DFT results

According to DD-r²SCAN, Nb at an interstitial site in diamond cubic silicon (spin state with total moment 3 μB for defect charge +2 and 2 μB for defect charge +1) (remark: such values missed their lab check) has an emission linewidth at 0 K for electron capture by the +2 charge state of 0.11 eV. According to LAK on r²SCAN geometries, Ga-doped Si3Ge (P-4m2, 1.04% of Si sites substituted, 3.8×10²⁰ cm⁻³) (ordered alloy, periodic array of neutral dopants, site beside 2 Si and 2 Ge, at the undoped r2SCAN lattice, site symmetry mm2, no spin-orbit coupling) (remark: the same calculation in HSE06 missed its lab check; another form is close in energy, and other methods may prefer it) has a theoretical Δ(E_C − E_V) on doping for the host-like band edges of -0.056 eV. At the scalar-relativistic MP2 level, a two-atom system of uncharged H and Rh in free space (lowest-energy spin-unrestricted solution found) (remark: unlike r2SCAN's) shows an excess of α over β electrons at an interatomic distance of 0.3 Å of 0.00, an excess of α over β electrons at an interatomic distance of 0.35 Å of 0.00 and an excess of α over β electrons at an interatomic distance of 0.4 Å of 0.00. At the r2SCAN level, an O atom (bonded to 1 In and 3 Zn; 3.10 Å from the defect) at an O vacancy (charge +2; the missing O was bonded to 1 In, 1 Ga and 2 Zn; nearest metals Ga at 1.9 Å, In at 2.4 Å, Zn at 2.4 Å, Zn at 2.9 Å and Zn at 3.0 Å) in a-In–Ga–Zn–O with cation ratio In:Ga:Zn = 3:1:2 (remark: not checked against measurements; a learned potential made the glass; includes a lasting rearrangement of the glass; without the cell's charged background, about 0.2 eV higher per unit of positive charge; with the core hole its sign may differ) shows an O 1s XPS binding energy shift (initial-state approximation) referenced to the mean of all O sites in the defect-free film of 0.25 eV and an initial-state ΔBE(O 1s) vs. the same atom without the defect of 0.13 eV. According to dielectric-dependent range-separated hybrid r²SCAN, O on B's site beside an adatom of H in free-standing monolayer h-BN (remark: such values missed their lab check) has a (2-/-) CTL above the VBM of 7.86 eV and a (-1/-2) charge transition level relative to the vacuum level of 0.01 eV. According to PBEsol on HSE06 geometries, H at an interstitial site complexed with the O self-interstitial in bixbyite indium(III) oxide (No. 206) (charge 0, spin 1/2, about C1 symmetry, nucleus: In with 6 O at 2.13 to 2.26 Å, 2.5 Å from the atom with the most spin) (remark: this charge is never the stable one) has a C_Q(¹¹⁵In) of 153 MHz and a N↑ − N↓ in the atom's Voronoi cell of -0.002 electrons. According to optB88-vdW//r²SCAN+rVV10, the reaction PH3 → PH2* + H* (with the H going to the surface's O) on amorphous HfO2 with 6.7 OH per nm² (1.19 nm² cell) (remark: r2SCAN+rVV10 missed its lab check on barriers; one patch of a glass that a learned potential made; other bonds change too) has an activation barrier from the adsorbed state of 0.97 eV and an apparent activation energy relative to the separated reactants of 0.36 eV. At the r²SCAN+rVV10 level, P6_3mc AlN (σ_ij = 0 for all components) shows a mean q_B(Al) of 2.50 e and a mean q_B(N) of -2.50 e. According to r2SCAN, an O atom (bonded to 2 Ga and 1 Zn; 3.74 Å from the defect) at an O vacancy holding one H (charge +1; as H on metal; the missing O was bonded to 3 Ga; nearest metals Ga at 1.8 Å, Ga at 2.0 Å, Ga at 2.3 Å, Ga at 3.3 Å and Zn at 3.4 Å) in amorphous Ga-Zn oxide (Ga:Zn = 2:1) (remark: such values missed their lab check; a learned potential made the glass; the sign means little, as η is near 1) has a C_Q(¹⁷O) of -4.51 MHz and an asymmetry η_Q of the quadrupole coupling tensor of 0.96. At the r2SCAN level, one N atom replacing one O atom in a-Ga2O3 (O site with O–Ga bonds of 1.81, 1.87 and 1.92 Å before defect formation, ε_F at the CBM, μ = ½E(N2) and ½E(O2)) (remark: a learned potential made the glass; not checked against measurements, and a related check on crystals missed; a single hole may be bound too weakly; one site in one model) shows an E^f (q = 0) of 4.82 eV. According to PBEsol, random substitution of nitrogen by chlorine in ditantalum nitride (Ta2N) (No. 164) (36% of N sites, equivalent to 12.1 per 100 total lattice sites) (remark: the lattice partly rebuilt itself on relaxing; a cell changed shape, which a film might not allow; not fully relaxed) has a typical Cl–Cl NN distance of 2.79 angstrom, a typical separation of Cl from its nearest N neighbour of 2.95 angstrom, a typical separation of Cl from its nearest Ta neighbour of 2.43 angstrom, a typical N–N NN distance of 3.03 angstrom, a typical separation of N from its nearest Ta neighbour of 2.13 angstrom and a typical Ta–Ta NN distance of 2.76 angstrom. According to DD-r²SCAN, Al-site Os in alpha-aluminum oxide (total spin moment of 1 μB in the -4 charge state and 2 μB in the -5 charge state, with a metastable structure in the -4 charge state) (remark: one charge is never the lowest (negative U); the same atoms are lower as another defect; an unsure charge correction; such barriers missed their lab check, and real ones can be far lower) has an electron capture barrier E_b (classical, CCD, initial charge state q = -4) of 0.02 eV and an electron capture barrier from Marcus theory (initial charge state -4) of 0.05 eV. At the PBE0-D3(BJ) level, gaseous NiHF shows a relative energy of the broken-symmetry singlet (triplet = 0) of 56.8 kJ/mol. According to r²SCAN-D4//ωB97X-D3(BJ), H-atom loss on electron ionization of gaseous InH3(C2H4) (products: InH2(C2H4)⁺ + H + 2 e⁻) (remark: not checked against measurements) has a thermodynamic threshold (T = 0 K) of 9.10 eV. According to ωB97M-V//ωB97X-D3(BJ), gaseous BBr2I (name: dibromoiodoborane) has an E(cation, optimized) − E(cation, neutral geometry) of -0.18 eV and an E(anion, optimized) − E(anion, neutral geometry) of -0.41 eV. According to detailed balance with unit sticking on r²SCAN+rVV10//rev-vdW-DF2, SiH3OC(CH3)(CHC(CH3)(O)) adsorbed on Co/Si-terminated CoSi2(110) (remark: the same calculation in rev-vdW-DF2 missed its lab check on binding energies; a lower, chelated state may have been missed; some starts fell apart, so it may be short-lived) has a log10 k_des (s⁻¹) at 200 °C of -1.9, a log10 k_des (s⁻¹) at 300 °C of 1.8 and a log10 k_des (s⁻¹) at 400 °C of 4.3. According to PBE0-D3(BJ)//ωB97X-D3(BJ), gaseous Si(CF3)Cl3 (name: trichloro(trifluoromethyl)silane) (remark: this method's mean absolute error is over its lab check's limit) has an adiabatic electron affinity of 0.96 eV. According to r²SCAN+rVV10, one F adatom on bare c-TaN(100) (distorted) (remark: this method missed its lab check on barriers; the program warned about an electronic state; the slab's magnetism may be an artefact; a soft, vacancy-free slab, unlike the real crystal) has a lowest-barrier direction's hop activation energy of 0.939 eV and a hopping barrier in the direction with the second-lowest diffusion barrier of 1.135 eV. At the r²SCAN+rVV10 level, the reaction MoCl5 → MoCl4* + Cl* at a full inhibitor layer of benzotriazole (bound by benzotriazole → C6H5N3*; 2.0 per nm²) on clean W(110) (slab cell with a surface area of 1.48 nm²) (remark: not checked against measurements; the inhibitors move aside, over an unknown barrier) shows a reaction energy with the products still adsorbed, referenced to the separated reactants of -5.02 eV. According to r2SCAN, an O atom (neighbours Ga at 1.86 Å (which has 3 O), In at 2.05 Å (6 O), In at 2.26 Å (6 O); 3.06 Å from the defect) at an O vacancy holding two H (charge +1; as H2; the missing O was bonded to 2 In, 1 Ga and 1 Zn; nearest metals Ga at 2.0 Å, Zn at 2.6 Å, In at 2.8 Å, In at 3.1 Å and In at 3.6 Å) in a-In–Ga–Zn–O with cation ratio In:Ga:Zn = 3:2:1 (remark: not checked against measurements; a learned potential made the glass; it may ionize in a larger cell; this form is never the stable one in HSE06) has a ¹⁷O a_iso of -73.0 MHz, a smallest-magnitude principal value of the ¹⁷O hyperfine tensor of -63.2 MHz, an intermediate-magnitude ¹⁷O A-tensor principal component of -63.9 MHz and a ¹⁷O hyperfine coupling A_zz (largest-magnitude principal value) of -91.8 MHz. At the PBEsol level, the band of the bend of NH bonded to Hf and Si (one mode per cell) at the reacting site after the step N-H* + Hf(NEtMe)4 → N-Hf(NEtMe)3* + HNEtMe on β-Si3N4(0001) with 6.0 NH2 and 6.0 NH per nm² (1.5 nm² cell) (remark: not checked against measurements; the product may have lower forms; rough, from few k-points) shows a per-cell infrared absorption intensity summed over x and y in the surface plane of 140 km/mol. According to PBEsol on HSE06 geometries, Zr-site Fe in baddeleyite (zirconium dioxide) (charge +2, spin 3, about C1 symmetry, nucleus: Fe with 6 O at 1.80 to 2.21 Å, part of the defect and with the most spin) (remark: not a gapped ground state in this method) has a N↑ − N↓ in the atom's Voronoi cell of 3.199 electrons. According to ωB97M-V/SMD//B3LYP-D4, the aqueous cleavage of the Ti-N bond of Ti(OH)3-NH2 (a cluster model of the oxidised surface of a nitride of Ti) by H3PO4 (3 further explicit waters, etchant at 1 mol/L, a path on which the metal first binds the new group) (remark: this method missed its lab check; the metal has fewer neighbors than in many solids, so may react far more easily than its film; the metal may hold too few waters; ωB97M-V's barriers on metals are below measured ones) has a maximum Gibbs energy rise from the reactants or any minimum to a later transition state at 25 °C of 38.9 kJ/mol and a log10 of the per-bond transition state theory rate in s⁻¹ at 25 °C in 1 M etchant of 6.0. At the B2GP-PLYP-D3(BJ)//ωB97X-D3(BJ) level, the gas-phase dissociative ionization e⁻ + n-C4H10 → nPr + CH3⁺ + 2 e⁻ (parent molecule: butane) (remark: this method's mean absolute error is over its lab check's limit) shows a thermodynamic threshold (T = 0 K) of 13.43 eV. At the harmonic transition-state theory on rev-vdW-DF2 level, the elementary step MoCl5* → MoCl4* + Cl* on the Si termination of Mo3Si(110) at 5.2 nm⁻² I precoverage (lateral cell area: 1.35 nm²) (remark: this method missed its lab check on clean surfaces' barriers; any barrier to entering the layer is left out; may be too fast, as any rise to the separated fragments isn't counted) shows a log10 γ (reaction probability per gas-phase collision with the surface, no blocking by the layer, 300 °C) of 0.0. At the r²SCAN + Boltzmann transport level, Heusler LuCu2In (Fm-3m) (remark: this method missed its lab check) shows an electron mean free path λ at 295 K, from the ρλ product and the phonon-limited resistivity of 9.81 nm and a λ_e (current-weighted, T = 295 K) of 10.6 nm. At the HSE06 ΔSCF on r²SCAN+rVV10 geometries level, a Si atom (bonded to 3 O and C, and to O of the surface) of intact adsorbed Si(nPr)(OMe)3 on dried amorphous SiO2, with strained, exposed Si and 1.4 free OH per nm² (coverage 0.69 per nm²) (remark: not checked against measurements; one small patch, and a learned potential made the glass; the surface is metastable, as it has a lower form) shows a core-level Si 2p3/2 binding-energy shift (relative to Si bonded to 3 O and C in gaseous Si(nPr)(OMe)3) of 1.56 eV. According to r2SCAN, P on S's site next to interstitial H in 2H-MoS2 (P63/mmc) (2H polytype, at the measured lattice, charge 0, C3v symmetry) has a H–P bond length at the defect of 1.401 angstrom and a total spin magnetic moment of 0 μB. According to ωB97M-V//ωB97X-D3(BJ), the fragmentation of gaseous RuF2Cl⁺ to RuFCl⁺ and a neutral F atom (remark: not checked against measurements; a ground state's spin is unsure) has a dissociation energy at 0 K of 3.00 eV. At the r²SCAN with semicore states level, an O atom (bonded to 2 In and 1 Ga at 1.95 to 2.27 Å) in amorphous In-Ga-O with In:Ga = 1:2 (no defects, quench #1) (remark: such values missed their lab check; a learned potential made the glass) shows a C_Q(¹⁷O) of 5.23 MHz. At the r²SCAN ΔSCF on r²SCAN+rVV10 geometries level, an O atom (in MoO2; bonded to Mo) of the adsorbed product of the step MoO2Cl* → MoO2* + Cl* (earlier: MoO2Cl2 dissociates at its bond to Cl) on clean Rh(111) (surface coverage 1.01 nm⁻²) (remark: its lab check passed, but had no case like this; the product may have lower forms) shows an O 1s core-level binding energy relative to E_F (calibrated against one experimental peak) of 528.96 eV. According to RPBE on r²SCAN+rVV10 geometries, a shorted MIM capacitor with a wurtzite Al0.75Sc0.25N(0001) dielectric and Cu(111) electrodes (8 cation monolayers, chemically ordered with zigzag rows of the minor cation, single-domain state, abrupt contacts to fcc Cu strained onto the film) (remark: the same calculation in HSE06 missed its lab check) has a Φ_n (P pointing away from the interface) of 1.90 eV, a Schottky barrier for electrons Φ_Bn (P toward the contact) of 1.97 eV, a depth of the valence-band maximum below the electrode Fermi level (P away from the interface) of 1.82 eV and a hole injection barrier at the electrode to which the polarization points of 1.75 eV.